ZnSnO3 (C2/m), (001) surface, 12.0 Å film
functional: HSE06@PBE
electron affinity χ: 6.08 eV

Pt₂Si (I4/mmm, no. 139), (100) surface, 9.9 Å thick film
functional: PBE
remark: doubtful
DOS within ~0.2 eV of EF: 0.443 states/eV per atom

ITl (I4/mmm, no. 139), neutral Tl self-interstitial, (001) biaxial strain ε = +1%, 32-atom cell, I-rich limit
functional: LDA
remark: doubtful
defect formation energy: 2.52 eV

rock-salt HfC (Fm-3m), (001) surface, 6.9 Å film
functional: PBE
work function Φ: 3.95 eV
experiment: HfC (Fm-3m): work function 3.4 eV

ε-H₂Zr (I4/mmm, no. 139), neutral B interstitial, 24-atom cell, H-rich growth conditions
functional: PET-OMAD-S (machine-learned potential)
defect formation energy: 1.12 eV

Ge₄NbTi (Amm2, no. 38), (010) surface, 9.3 Å thick film
functional: PBE
average distance from each atom to its closest neighbor: 2.615 Å
extent of the slab's atomic coordinates along the surface normal: 7.660 Å
shortest nearest-neighbor distance: 2.535 Å

MoNi (P4/mmm, no. 123)
functional: PBE
DOS within ~0.2 eV of EF: 1.056 states/eV per atom
average vF: 3.932 10⁵ m/s

RuNi3N (C2/m), (010) surface, 5.9 Å film
functional: PBE
work function Φ: 4.85 eV

Hf₂O₆PbSr (I4̄2m, no. 121), (100) surface, 8.6 Å thick film
functional: PBEsol
average distance from each atom to its closest neighbor: 2.108 Å
extent of the slab's atomic coordinates along the surface normal: 7.671 Å
shortest nearest-neighbor distance: 1.929 Å

NbSi₄Ti (Amm2, no. 38)
functional: r2SCAN
volume: 14.5 Å3/atom

L10 CuNi, Pt at the Cu position, sublattice concentration 1/16
functional: LAK
total magnetic moment per cell: 10.91 Bohr magnetons
maximum site-projected spin moment: 0.729 Bohr magnetons

Cs2ZrPAs (Immm)
functional: LDA
DOS within ~0.2 eV of EF: 1.126 states/eV per atom